We ran r²SCAN+rVV10 on MgNi4P2 (R-3m) and found that its formation energy is -0.46 eV per atom.
We ran r²SCAN on cubic Cu4PtNb (F-43m) and found that its formation energy is -0.19 eV per atom.
When tetragonal IrHf2Si2 (P4/mbm) is calculated with r²SCAN+SOC (remark: doubtful: it includes the strain energy of another functional's geometry), the formation energy is -1.04 eV per atom.
When a sheet of LaAuSTe (R-3m) (1 layer) is calculated with rVV10, the formation energy is -1.21 eV per atom.
We ran SevenNet-0 (machine-learned potential) on TiNbGaC (P63mc) and found that its formation energy is -0.73 eV per atom.
We ran LDA on cubic BiIrSe (P2_13) (remark: doubtful: it includes the strain energy of another functional's geometry) and found that its formation energy is -0.29 eV per atom.
We ran PET-OMat-S (machine-learned potential) on Cd4ZnSe2S3 (P1) and found that its formation energy is -0.66 eV per atom.
We ran PBEsol on rhombohedral AlGa4P3As2 (R3m) and found that its formation energy is -0.39 eV per atom.